Simulation summary

Within rev-vdW-DF2, an ordered monolayer of the thiol C6HF5S (R-SH → RS* + ½ H2, R = pentafluorophenyl) on bare Cu(111) (3.04 molecules per nm², 1 per cell) (remark: without the metal adatoms that real thiolates bind) is found to have a mean number of adsorbate–substrate bonds of 3 per molecule and an average S(molecule)–Cu(surface) bond distance of 2.49 angstrom.
Within rev-vdW-DF2, an ordered monolayer of the thiol C2H6S (R-SH → RS* + H*, R = ethyl, H* on a surface anion) on bare (-111) surface of the monoclinic polymorph of HfO2 (4.58 molecules per nm², 2 per cell) (remark: protons moved, so the layer isn't quite the equation's product) is found to have a mean number of adsorbate–substrate bonds of 1 per molecule and an average S(molecule)–Hf(surface) bond distance of 2.69 angstrom.
Within rev-vdW-DF2, an ordered monolayer of the silanetriol C12H12O3Si (O-H* + R-Si(OH)3 → O-Si(OH)2R* + H2O, R = biphenyl-4-yl) on α-Al2O3(0001) (hydroxylated, 15.3 μ-OH/nm²) (5.11 molecules per nm², 2 per cell) (remark: the silanes aren't cross-linked) is found to have a mean number of adsorbate–substrate bonds of 1 per molecule and an average Si(molecule)–O(surface) bond distance of 1.63 angstrom.
Within rev-vdW-DF2, an ordered monolayer of the carboxylic acid C3H6O2 (R-COOH → RCOO* + ½ H2, R = ethyl) on clean cobalt (0001) surface (4.76 molecules per nm², 1 per cell) is found to have a mean number of adsorbate–substrate bonds of 2 per molecule and an average O(molecule)–Co(surface) bond distance of 1.97 angstrom.
An ordered monolayer of the thiol C12H10S (R-SH → RS* + H*, R = biphenyl-4-yl, H* on a surface anion) on bare Cu2O(111) (3.23 molecules per nm², 1 per cell) was studied in rev-vdW-DF2 (remark: a non-stoichiometric surface may be more stable; includes a rearrangement of the surface), where its mean number of adsorbate–substrate bonds equals 2 per molecule and its average S(molecule)–Cu(surface) bond distance equals 2.19 angstrom.
An ordered monolayer of the alkene C14H12 (Si-H* + R-CH=CH2 → Si-CH2CH2R*, R = biphenyl-4-yl) on H-terminated Si(100)-(2×1) (one H per dimer atom) (3.38 molecules per nm², 2 per cell) was studied in rev-vdW-DF2, where its mean number of adsorbate–substrate bonds equals 1 per molecule and its average C(molecule)–Si(surface) bond distance equals 1.91 angstrom.
An ordered monolayer of the silanetriol C12H12O3Si (O-H* + R-Si(OH)3 → O-Si(OH)2R* + H2O, R = biphenyl-4-yl) on β-Si3N4(0001) terminated with 6.0 OH nm⁻² and 6.0 NH nm⁻² (4 molecules per nm², 2 per cell) was studied in rev-vdW-DF2 (remark: the silanes aren't cross-linked), where its mean number of adsorbate–substrate bonds equals 1 per molecule and its average Si(molecule)–O(surface) bond distance equals 1.65 angstrom.
An ordered monolayer of the phosphonic acid C6H7O3P (R-PO(OH)2 → RPO3H* + ½ H2, R = phenyl) on bare TiN(100) (4.48 molecules per nm², 2 per cell) was studied in rev-vdW-DF2, where its mean number of adsorbate–substrate bonds equals 2 per molecule and its average O(molecule)–Ti(surface) bond distance equals 2.07 angstrom.
Within rev-vdW-DF2, an ordered monolayer of the phosphonic acid C2H7O3P (R-PO(OH)2 → RPO3H* + H*, R = ethyl, H* on a surface anion) on bare (101) surface of anatase TiO2 (2.58 molecules per nm², 1 per cell) is found to have a mean number of adsorbate–substrate bonds of 2 per molecule and an average O(molecule)–Ti(surface) bond distance of 2.04 angstrom.
An ordered monolayer of the carboxylic acid C7H6O2 (R-COOH → RCOO* + H*, R = phenyl, H* on a surface anion) on bare (001) surface of the monoclinic polymorph of WO3 (1.84 molecules per nm², 1 per cell) was studied in rev-vdW-DF2 (remark: protons moved, so the layer isn't quite the equation's product), where its mean number of adsorbate–substrate bonds equals 1 per molecule and its O_ads–W_surf bond distance equals 2.21 angstrom.